Within r²SCAN, WHf7Zn16O32 (C2/m, No. 12) is found to have a formation energy of -2.4 eV/atom.
Within r²SCAN+rVV10, HgXe7I8F56 (C2/m, No. 12) is found to have a formation energy of -1.5 eV/atom.
ThMn4Al8 (I4/mmm) was studied in r²SCAN, where its formation energy equals -0.3 eV/atom.
MgPtO3 (R3c) was studied in r²SCAN, where its formation energy equals -1.6 eV/atom.
Cr4Al3PdMg4S16 (P2/m, No. 10) was studied in HSE06, where its formation energy equals -1.2 eV/atom.
ordered Mg0.25Cd0.75CO3 (R-3, No. 148) was studied in r²SCAN, where its formation energy equals -1.7 eV/atom.
Within PBE0, MgO (magnesium oxide) (Fm-3m, No. 225) is found to have a formation energy of -2.8 eV/atom. In the lab, MgO (Fm-3m) shows a formation enthalpy of -602 kJ/mol (298 K).
Zr7As4 (C2/m) was studied in r²SCAN, where its formation energy equals -1.1 eV/atom.
Pt2KSe3 (P-3m1, No. 164) was studied in r²SCAN+rVV10, where its formation energy equals -0.7 eV/atom.
BiAsS3 (P212121, No. 19) was studied in r²SCAN+rVV10, where its formation energy equals -0.3 eV/atom.
Nb3S2 (I4/mmm, No. 139) was studied in LDA, where its formation energy equals -0.9 eV/atom.
Within r²SCAN, Ce3P2Te (P-3m1, No. 164) is found to have a formation energy of -1.8 eV/atom.